Computed values

r²SCAN+rVV10 run on Ho-doped tetragonal (P42/nmc) HfO2 with Ho on 6.25% of cation sites and compensating vacancies on 1.56% of O sites, relaxed lattice parameters and positions (zero stress), one Hf30Ho2O63 SQS, no configurational averaging finished: average effective coordination number of Ho = 7.7, average bond length of Ho = 2.314 Å, average effective coordination number of Hf = 6.7, average bond length of Hf = 2.142 Å, average effective coordination number of O = 3.4, average bond length of O = 2.150 Å